With r2SCAN+rVV10, we obtain for the (1 0 0) surface of suredaite (SnPbS<sub>3</sub>) (top layer Pb, then S) a vertical relaxation of surface lead (negative towards the centre of the slab) of -0.24 Å. With r2SCAN with HSE06 band edges, we obtain for a N<sub>O</sub> center in double perovskite CaBa<sub>2</sub>TeO<sub>6</sub> (optimal growth conditions for forming the defect) a formation energy at the VBM for charge state +1 of 2.32 eV, a formation energy at the VBM for charge state 0 of 3.65 eV and a formation energy at the VBM for charge state -1 of 6.00 eV. With r2SCAN+rVV10, we obtain for the (001) surface of Bi3AsSe3 in P21/m (ending in Se over BiAs) a calculated electronic band gap of the surface of 0.40 eV. With r2SCAN with HSE06 band edges, we obtain for a Ti<sub>i</sub> center in HfTi<sub>3</sub>O<sub>8</sub> (hafnium titanium oxide) in P-1 (optimal growth conditions for forming the defect) (remark: further charges may be stable) a formation energy at the VBM for charge state +4 of -10.04 eV, a formation energy at the VBM for charge state +3 of -7.64 eV and a formation energy at the VBM for charge state +2 of -4.59 eV. Calculations on the (1 0 0) surface of Tb-Cu-In compound Tb<sub>2</sub>Cu<sub>2</sub>In in P4/mbm (top layer Tb, then Cu) with r²SCAN yield a work function φ of 3.11 eV. With r²SCAN, we obtain for Al on Zn's site next to a vacancy of O in InGaZnO4 in P2/m (an ordered alloy) a metastable (+3/+2) CTL above the VBM of 1.44 eV and a metastable (+2/+1) CTL above the VBM of 1.12 eV. With HSE, we obtain for the (0 1 1) surface of LaP<sub>5</sub> (lanthanum phosphide) in P2<sub>1</sub>/m (top layer P, then P, P and P, from the bulk band edges) an electron affinity (EA) of 4.43 eV. With HSE, we obtain for the (01-18) surface of CdZnTe<sub>2</sub> (cadmium zinc telluride) in R3m (top layer Te, then CdZnTe, from the bulk band edges) a valence band maximum below the vacuum level of 5.66 eV.